DFT results

Compound	Symmetry	Case	Theory	Result
ErAgSe2	P2_12_12_1	-	r2SCAN+rVV10	ΔEf -1.41 eV atom⁻¹
TiCrC2	P6_3/mmc	(10-12)-oriented surface	r2SCAN	E_surf 2.38 J/m²